Computed values

Crystal, Symmetry, System, Functional, Remark, Result
diamond (carbon), -, "Na at an interstitial site (Naᵢ), defect charge +1, concentration 1e20 cm⁻³, carrier-phonon scattering not included", r2SCAN + T-matrix and Boltzmann transport, this method missed its lab check on dopants that give free carriers, κ_lat at room temperature with defect-induced IFC changes alone (defect mass set to zero) 695 W/(m K)
3C-silicon carbide, -, "Zn substitutional on Si (ZnSi), defect charge -2, concentration 1e20 cm⁻³, carrier-phonon scattering not included", PBEsol (partly with r2SCAN force constants) + T-matrix and Boltzmann transport, the same calculation in r2SCAN missed its lab check on dopants that give free carriers; the defect's scattering is probably a little low; may not be converged in the phonon mesh, lattice thermal conductivity at room temperature with defect scattering from force-constant changes only 321 W/(m K)
aluminum nitride, -, "C substitutional on Al (CAl), charge state -1, off-center C, free-carrier scattering neglected, defect concentration 1×10²⁰ cm⁻³, directionally averaged", HSE06 (partly with r2SCAN force constants) + T-matrix and Boltzmann transport, the same calculation in r2SCAN missed its lab check on dopants that give free carriers; the defect's scattering is probably a little low, lattice thermal conductivity at room temperature with defect scattering from force-constant changes only 175 W/(m K)
indium gallium zinc oxide, "R3m, rhombohedral", "Pt substitutional on Zn (PtZn), orientationally averaged, ordered configuration, 1×10²⁰ cm⁻³ defects in the +2 charge state with 2 unpaired electrons each, without scattering by free carriers", HSE06 (partly with r2SCAN force constants) + T-matrix and Boltzmann transport, "the same calculation in r2SCAN missed its lab check on dopants that give free carriers; the defect's scattering is probably a little low; leaves out scattering by the defect's spin or reorientation; the real, disordered material conducts heat much less well", lattice thermal conductivity at room temperature with defect scattering from force-constant changes only 17.8 W/(m K)
beta-Ga2O3, C2/m, "interstitial Cu, charge +1, no free-carrier scattering, averaged over directions", r2SCAN + T-matrix and Boltzmann transport, this method missed its lab check on dopants that give free carriers; the defect's scattering is probably a little low, "phonon thermal conductivity at room temperature and a defect density of 1 × 10¹⁷ cm⁻³ 18.7 W/(m K); κph (T = 300 K, n_def = 1 × 10¹⁸ cm⁻³) 18.7 W/(m K); phononic thermal conductivity at room temperature with 1 × 10¹⁹ defects per cubic centimetre 18.3 W/(m K); lattice thermal conductivity κL (300 K, 1e20 defects/cm³) 15.5 W/(m K); lattice thermal conductivity (LTC) with 1 × 10^21 defects/cm^3 at room temperature 8.79 W/(m K)"
gallium arsenide, -, "P substitutional on As (PAs), charge q = 0, n_def = 1×10²⁰ cm⁻³", r2SCAN + T-matrix and Boltzmann transport, this method missed its lab check, phonon thermal conductivity at room temperature with mean free paths limited to 20 nm by boundary scattering 6.69 W/(m K); phonon thermal conductivity at room temperature with mean free paths limited to 100 nm by boundary scattering 14.6 W/(m K); phonon thermal conductivity at room temperature with mean free paths limited to 1000 nm by boundary scattering 27.1 W/(m K)
wurtzite GaN, P63mc, "B on Ga's site, neutral, 1e20 defects/cm³", r2SCAN + T-matrix and Boltzmann transport, this method missed its lab check, in-plane (⊥ c) lattice thermal conductivity at room temperature 155 W/(m K); c-axis lattice thermal conductivity κL at room temperature 151 W/(m K)
alpha-aluminum oxide, -, "Ba substitutional on Al (BaAl), charge state -1, off-center Ba, free-carrier scattering neglected, defect concentration 1×10²⁰ cm⁻³, directionally averaged", r2SCAN + T-matrix and Boltzmann transport, this method missed its lab check on dopants that give free carriers; the defect's scattering is probably a little low, phonon thermal conductivity at room temperature with mean free paths limited to 20 nm by boundary scattering 9.97 W/(m K); phonon thermal conductivity at room temperature with mean free paths limited to 100 nm by boundary scattering 14.9 W/(m K); phonon thermal conductivity at room temperature with mean free paths limited to 1000 nm by boundary scattering 21.1 W/(m K)
monoclinic HfO2, P21/c, "Mo on Hf's site, charge +2, no free-carrier scattering, averaged over directions", HSE06 (partly with r2SCAN force constants) + T-matrix and Boltzmann transport, the same calculation in r2SCAN missed its lab check on dopants that give free carriers; the defect's scattering is probably a little low; the host's anharmonic force constants fit less well than usual, "phonon thermal conductivity at room temperature and a defect density of 1 × 10¹⁷ cm⁻³ 13.1 W/(m K); κph (T = 300 K, n_def = 1 × 10¹⁸ cm⁻³) 13.0 W/(m K); phononic thermal conductivity at room temperature with 1 × 10¹⁹ defects per cubic centimetre 12.9 W/(m K); lattice thermal conductivity κL (300 K, 1e20 defects/cm³) 11.5 W/(m K); lattice thermal conductivity (LTC) with 1 × 10^21 defects/cm^3 at room temperature 7.12 W/(m K)"
indium phosphide, -, "Mo substitutional on In (MoIn), q = +1, S = 2/2, without phonon–carrier scattering, n_def = 1×10²⁰ cm⁻³", HSE06 (partly with r2SCAN force constants) + T-matrix and Boltzmann transport, the same calculation in r2SCAN missed its lab check on dopants that give free carriers; leaves out scattering by the defect's spin or reorientation, "κL (300 K, defect mass perturbation only) 65.2 W/(m K)"
BN, F-43m, "vacancy on B's site, charge -3, no free-carrier scattering, 1e20 defects/cm³", PBEsol (partly with r2SCAN force constants) + T-matrix and Boltzmann transport, the same calculation in r2SCAN missed its lab check on dopants that give free carriers; the defect's scattering is probably a little low; a lower structure may have been missed; this charge state may not be the stable one, phonon thermal conductivity at room temperature with mean free paths limited to 20 nm by boundary scattering 55.6 W/(m K); phonon thermal conductivity at room temperature with mean free paths limited to 100 nm by boundary scattering 136 W/(m K); phonon thermal conductivity at room temperature with mean free paths limited to 1000 nm by boundary scattering 277 W/(m K)
zinc-blende GaP, F-43m, "C on Ga's site, charge +1, no free-carrier scattering, 1e20 defects/cm³", HSE06 (partly with r2SCAN force constants) + T-matrix and Boltzmann transport, the same calculation in r2SCAN missed its lab check on dopants that give free carriers; the defect's scattering is probably a little low, lattice thermal conductivity at room temperature with defect scattering from force-constant changes only 72.3 W/(m K)